When a freestanding nanowire (growth direction [110], diameter 0.47 nm) of cubic AuAl2 (No. 225) (wire stoichiometry Al3Au, 4 atoms in the 1D unit cell, temperature 300 K, axial current flow) is calculated with PBEsol on rescaled r2SCAN geometries (remark: not checked against measurements; partly reconstructed from the ideal cut), the ballistic conductance (Fermi level shifted by -0.2 eV) is 3.51 G₀, the ballistic conductance (Fermi level shifted by -0.1 eV) is 3.21 G₀, the ballistic conductance (Fermi level shifted by +0.1 eV) is 2.95 G₀ and the ballistic conductance (Fermi level shifted by +0.2 eV) is 2.33 G₀. We ran r²SCAN on diffusion of the pair of substitutional W and a vacancy on Si sites along the (112)[1-10] symmetric tilt grain boundary in C11b MoSi2 (remark: not checked against measurements; the defect's lowest form includes an antisite, and might come apart) and found that its migration barrier (along [1-10]) is 2.74 eV, its migration barrier (along [11-1]) is 3.94 eV, its migration barrier in the easiest direction minus the bulk's is 1.63 eV and its migration barrier in the easiest direction minus the bulk's, plus the segregation energy is -0.95 eV. When a gain peak (mostly the C-H stretch of CH3 bonded to N) in the infrared difference spectrum (after less before, reacting groups only, field normal to the surface, 20 cm-1 line width) of the step N-H* + Hf(NMe2)4 → N-Hf(NMe2)3* + HNMe2 on amorphous Si3N4 surface carrying 4.3 × 10¹⁴ NH2/cm² and 4.3 × 10¹⁴ NH/cm² (supercell cross-section 1.2 nm²) is calculated with r2SCAN+rVV10 (remark: not checked against measurements; one small patch, and a learned potential made the glass; the product may have lower forms), the infrared intensity gained (per cell, as that of one line of the same height) is 22 km/mol. We ran r2SCAN+rVV10 on a single Al adatom on Ni(111) under 1.5% of biaxial compression (remark: this method missed its lab check on metal adatoms) and found that its adsorption energy from the free atom (negative if bound) is -4.109 eV. We ran CCSD(T)//ωB97X-D3(BJ) on the gas-phase dissociative ionization e⁻ + BMe2Ph → BMe2⁺ + Ph + 2 e⁻ (remark: not checked against measurements) and found that its thermochemical threshold energy at 0 K is 11.08 eV. We ran r2SCAN+rVV10//rev-vdW-DF2 on the formation of Al(C2H5)2* and C2H5* from Al(C2H5)3* on the Al-terminated (110) face of Al3Ti precoated with aluminum at 17.1 at./nm² (cell cross-section 1.4 nm^2) (remark: the same calculation in rev-vdW-DF2 missed its lab check on clean surfaces' barriers; the surface itself rearranges) and found that its activation barrier from the adsorbed reactant is 0.32 eV and its energy of the transition state relative to the gas-phase reactant is -0.62 eV. When a Cl atom (bonded to Ti of the surface) of reacted SiMe3Cl (split into C3H9Si (on O) and Cl (on Ti)) on bare (110) surface of rutile TiO2 (areal coverage of 0.87 per square nanometer) is calculated with HSE06 ΔSCF on r2SCAN+rVV10 geometries (remark: not checked against measurements; other products may be lower), the core-level Cl 2p3/2 binding-energy shift (relative to Cl bonded to Si in gaseous SiMe3Cl) is -1.32 eV. When the reaction Hf-O + H2 → Hf-H + H-O of one molecule with one Hf-O bond in amorphous phase of HfAl2O5 (reactant state with adjacent molecule, typical Hf–O bond 2.11 Å, attacked Hf with 8 O, leaving O bonded to 2 Al and 1 Hf, angles to the bond 106° and 113°) is calculated with r2SCAN+rVV10 (remark: a learned potential made the glass; other bonds change too), the distance from the attacked Hf to the leaving O is 2.11 Å, the distance from the attacked Hf to the molecule's attacking H is 2.13 Å, the distance from the molecule's attacking H to the transferred H is 0.77 Å and the distance from the leaving O to the transferred H is 2.98 Å. When Ti on Hf's site next to a vacancy of O in monoclinic HfO2 (P21/c) (in its lowest form at each charge) is calculated with r²SCAN (remark: not checked against measurements), the transition level above valence band (+2/+1) is 2.53 eV, the pressure coefficient of the transition level's height above the valence band (+2/+1) is 6 meV/GPa and the pressure coefficient of the transition level's depth below the conduction band (+2/+1) is -1 meV/GPa. When an O atom (bonded to 3 In at 2.03 to 2.10 Å) in amorphous ternary oxide containing indium and gallium in a mole ratio of 1 to 1 (melt-quench model no. 7, without defects) is calculated with r2SCAN with semicore states (remark: such values missed their lab check; a learned potential made the glass), the quadrupole coupling C_Q of ¹⁷O is 4.64 MHz. When the reaction Si3H8* → SiH3SiH2SiH2* + H* on Ni/Si-terminated NiSi(111) precovered with 8.6 CO per nm² (1.16 nm² cell) is calculated with harmonic transition-state theory on RPBE//rev-vdW-DF2 (remark: the surface itself rearranges; the layer rearranges into a higher form than its reference, and a lower one may exist; the saddle is mainly another motion than the bond's breaking; the reactant is unbound in this method, so this means little), the log10 of the forward rate constant in s⁻¹ (200 °C) is -3.6, the log10 of the forward rate constant in s⁻¹ (300 °C) is -0.9 and the log10 of the forward rate constant in s⁻¹ (400 °C) is 1.1. We ran r2SCAN+rVV10 on rescaled PBEsol geometries on gallium as a solute on the (100) face of cubic Cu (No. 225) (one Ga solute per 7.6 Å of ledge, unreconstructed vicinal (9 -1 1) face with ledges along [011] and terraces 11.4 Å across, energy zero taken as Ga embedded mid-terrace in the top layer, replacing one Cu) (remark: not checked against measurements) and found that its site energy (in place of a step-edge Cu atom) is -0.07 eV, its site energy (in place of a top-layer Cu atom at the step's foot) is 0.12 eV, its site energy (attached to the step as an adatom, with the extra Cu atom at the bulk's energy) is 0.17 eV and its site energy (as an adatom on the terrace, with the extra Cu atom at the bulk's energy) is 0.56 eV. We ran ωB97M-V//r2SCAN+rVV10 on MeOH adsorbed on InP(100)-(2×2), ending in P dimers with one H each (not dissociated, surface concentration 0.72E14 cm-2) (remark: not checked against measurements) and found that its adsorption energy (negative if bound) is -0.53 eV. We ran HSE06 on O-deficient, C-doped tetragonal HfO2 (P42/nmc) with 1.56% C on anion sites and 1.56% compensating vacancies on O sites (variable-cell relaxation to zero stress, Hf32CO62 supercell) (remark: the same calculation in r2SCAN+rVV10 missed its lab check; the tetragonal cell is distorted, and is tetragonal only on average; the cell is held, and may deform if free; functionals disagree widely) and found that its mean static permittivity (at fixed strain) is 39.9, its lowest principal static permittivity (at fixed strain) is 19.1, its middle principal static permittivity (at fixed strain) is 40.3 and its highest principal static permittivity (at fixed strain) is 60.4. When S substituting for one Ti atom 4.5 Å beneath the Si-terminated (021) surface of C49-TiSi2 (axes a < c < b, S relaxes off the site) is calculated with BEEF-vdW on rescaled rev-vdW-DF2 geometries (remark: the same calculation in rev-vdW-DF2 missed its lab check on pure metals; the real surface would probably be partly covered by its own adatoms; metastable, as a structure with a displaced host atom lies lower), the substitution energy (S taken from gaseous H2S minus H2, Ti returned to solid Ti) is 4.11 eV. When one C atom on free-standing graphene with a Stone-Wales defect is calculated with RPBE-D3(0) on r2SCAN+rVV10 geometries (remark: r2SCAN+rVV10 missed the one such barrier measured; bonds of the sheet break open; changing places with one of the sheet's atoms may be far easier; partly strain, at r2SCAN+rVV10's lattice constant), the energy relative to the free atom (at the transition state for passing through) is -2.98 eV and the energy relative to an adatom on the pristine sheet (at the transition state for passing through) is -1.84 eV.